Simulation summary

[r2SCAN+U] Ta₃V(PO₄)₆ in P1: volume magnetization μ_0M = 0.049 T